Simulation summary

Calculations on the band of the bend of OH bonded to Si (mixed with the Si-O stretch of OH bonded to Si; motion of the slab's own bonds; 2 modes per cell) at the reacting site before the step O-H* + HfCl4 → O-HfCl3* + HCl on alpha-cristobalite SiO2 (101) surface carrying 4.9 × 10¹⁴ single silanols/cm² (1.6 nm² cell) with r²SCAN+rVV10 (remark: not checked against measurements) yield an I_IR per cell (E ⊥ surface) of 2.3 km/mol. With rev-vdW-DF2, we obtain for the band of the antisymmetric Ir-O stretch of O bonded to C and Ir (mixed with the C-C stretch of CH3 bonded to C; one mode per cell) at the reacting site after the step Si-H* + Ir(acac)3 → Si-Ir(acac)2* + Hacac on H/Si(100)-(2×1) at 1 ML coverage (one H on each dimerized Si) (1.2 nm² cell) (remark: not checked against measurements; the product may have lower forms) an I_IR per cell (E ⊥ surface) of 0.1 km/mol. With DFT (PBEsol), we obtain for the band of the bend of NH bonded to two Si (mixed with the torsion of NH2 bonded to Si; the 3rd highest in wavenumber of 3 such; one mode per cell) at the reacting site before the step N-HfCl3* + NH3 → N-HfCl2(NH2)* + HCl (earlier: HfCl4 binds at N-H and loses Cl as HCl) on β-Si3N4(0001) with 6.0 NH2/nm² and 6.0 NH/nm² (1.5 nm² cell) (remark: not checked against measurements; rough, from few k-points) a per-cell infrared absorption intensity summed over x and y in the surface plane of 19 km/mol. With DFT (PBEsol), we obtain for the band of the C-H stretch of CH3 bonded to Ru and Si (the lower in wavenumber of 2 such; 2 modes per cell) at the reacting site before the step SiMe3* → SiMe2* + Me* (earlier: SiMe3(NMe2) dissociates at its bond to NMe2) on clean Ru(0001) (1.0 nm² cell) (remark: not checked against measurements) an I_IR per cell (E ⊥ surface) of 0.4 km/mol.